PET-OMAD-S (machine-learned potential) run on Ba2CdIn7 (P-4m2) (remark: without LO-TO splitting) finished: highest zone-center phonon = 163 cm-1
SevenNet-l3i5 (machine-learned potential) run on ScNi6Bi (P4/mmm) (remark: without LO-TO splitting) finished: highest zone-center phonon = 255 cm-1
EAM (force field) run on CoAu4Cu3 (P3m1) (remark: without LO-TO splitting) finished: highest zone-center phonon = 219 cm-1
PBEsol run on SrAl2P2 (P63/mmc) (remark: without LO-TO splitting) finished: highest zone-center phonon = 431 cm-1
PET-OMat-S (machine-learned potential) run on Hf3Cu2AgS8 (R-3m) (remark: without LO-TO splitting) finished: highest zone-center phonon = 359 cm-1
PBEsol run on AlSe, sheet (remark: without LO-TO splitting) finished: highest zone-center phonon = 457 cm-1
SevenNet-0 (machine-learned potential) run on Rh3Co4Ni (Pmm2) (remark: without LO-TO splitting) finished: highest zone-center phonon = 259 cm-1
PET-MAD-S 1.6 (machine-learned potential) run on Li3PdGa3Sn2 (P-62m) (remark: without LO-TO splitting) finished: highest zone-center phonon = 310 cm-1